Computed values

| Crystal | Symmetry | Case | Theory | Median MFP of heat-carrying phonons [nm] | Median speed of heat-carrying phonons [km s⁻¹] | Median relaxation time τ of the heat carriers [ps] |
|---|---|---|---|---|---|---|
| BiNbO₄ (bismuth niobium oxide) | C2/c | at 300 kelvin | r²SCAN | 1.2 | 2.2 | 0.75 |
| CaBi₄O₉ (calcium bismuth oxide) | P2/c | at 300 kelvin | r²SCAN | 19 | 2.1 | 8.0 |
| Cd₃O₂S | Cc | at 300 kelvin | r²SCAN | 28 | 1.9 | 16 |
| MnGe₂Se₄ | R3̄m | at 600 kelvin | r²SCAN+rVV10 | 6.8 | 1.9 | 3.5 |
| ZnGaAlTeSe₃ | P1 | at 600 kelvin | r²SCAN+rVV10 | 51 | 2.2 | 21 |
| InAl₂CrS₆ (indium aluminum chromium sulfide) | C2/c | at 600 kelvin | r²SCAN | 55 | 3.2 | 14 |
| CuPtPS₂ | Cmc2₁ | at 300 kelvin | r²SCAN | 130 | 2.7 | 43 |
| RaAc₂PtO₅ (radium actinium platinum oxide) | P4/mbm | at 600 kelvin | r²SCAN | 2.7 | 2.0 | 2.1 |
| Pr2SiO4(CN2) | P-1 | at 300 K | r²SCAN | 16 | 2.8 | 5.3 |
| Ba₂CaIn₂P₄ (barium calcium indium phosphide) | C2/m | at 600 kelvin | r²SCAN+rVV10 | 13 | 2.1 | 5.7 |
| Ba₃Mg₂Cu₂P₄ (barium magnesium copper phosphide) | P3̄m1 | at 300 kelvin | r²SCAN | 16 | 2.4 | 7.6 |
| MnSc₂Se₄ (manganese scandium selenide) | C2/m | at 600 kelvin | r²SCAN | 6.7 | 2.3 | 2.8 |